{"formula": "Si(100)-(2×1), with one H on each dimer atom", "case": "reaction Si-H* + SiH3(NSi2H6) → Si-SiH3* + disilazane (ligand exchange on a hydrogen-ended surface), 1.18 nm² cell", "xc": "transition-state theory on HSE06-D3(BJ)//r²SCAN+rVV10 with a CCSD(T) cluster correction", "remark": "not checked against measurements", "log10(r/s⁻¹) per free site from the gas at 1 Torr and 100 °C": -18.1, "log10(r/s⁻¹) per free site from the gas at 1 Torr and 200 °C": -14.2, "log10(r/s⁻¹) per free site from the gas at 1 Torr and 300 °C": -11.7, "log10(r/s⁻¹) per free site from the gas at 1 Torr and 400 °C": -9.9, "log10(k/s⁻¹) from the adsorbed state at 100 °C": -13.1, "log10(k/s⁻¹) from the adsorbed state at 200 °C": -7.8}
{"formula": "α-cristobalite SiO2(101) with 4.9 single silanols per nm²", "case": "reaction O-SiMe3* + O3 → O-SiMe2(CH2-OOOH)* (oxidant's insertion; following O-H* + SiMe3(NMe2) → O-SiMe3* + HNMe2; the grafted Si is bonded to one O of the surface), 1.63 nm² cell", "xc": "transition-state theory on HSE06-D3(BJ)//r²SCAN+rVV10", "remark": "not checked against measurements; a spin crossing wasn't calculated; one determinant describes ozone poorly", "log10(rate/s⁻¹) per free site from the gas at 1 Torr, 100 °C": -3.6, "log10(rate/s⁻¹) per free site from the gas at 1 Torr, 200 °C": -2.3, "log10(rate/s⁻¹) per free site from the gas at 1 Torr, 300 °C": -1.4, "log10(rate/s⁻¹) per free site from the gas at 1 Torr, 400 °C": -0.8, "log10(k/s⁻¹) from the adsorbed state at 100 °C": 3.7, "log10(k/s⁻¹) from the adsorbed state at 200 °C": 5.5}